First-principles data

MoLaN3 in R3c by DFT-r2SCAN -> bulk elastic modulus 151 GPa
SmEr3S6 in P21/m by DFT-r2SCAN -> cell volume per atom 23 A^3/atom
GaZn2CuTe4 in Pmn21, (100) surface by DFT-r2SCAN -> surface formation energy 0.3 J/m²
HfCa4N4 in P-1 by DFT-r2SCAN -> cell volume per atom 17 A^3/atom
γ′-V2O5 in Pnma, (100) surface by DFT-r2SCAN -> adsorption energy of NH3 calculated with the r²SCAN functional -1.07 eV
Sn7Ga32MoSb16Te8 in P-42m by r²SCAN+rVV10 -> net spin moment 0.0 Bohr magnetons per atom
Hf6Ge7Se7 in Amm2 by r²SCAN+rVV10 -> ΔEf -1.0 eV/atom
cubic cesium nitrate by DFT-PBEsol -> calculated Eg 3.4 eV